DFT results

PrKO₂ (space group R3̄m, no. 166) | LDA | net magnetic moment μ 0.50 μB/atom
MnB2 (space group Pmmn) | rSCAN | net magnetic moment μ 0.28 μB/atom; vs observed: MnB2 (AlB2 type, P6/mmm): saturation moment per atom 0.0833 μB (bulk magnetic measurements)
TiTa₂HfO₈ (space group P2/m, no. 10) | r²SCAN | net magnetic moment μ 0.16 μB/atom
Co₂CaAs₂ (space group I4/mmm, no. 139), in the YCo₂As₂ lattice | GGA-PBEsol | net magnetic moment μ 0.24 μB/atom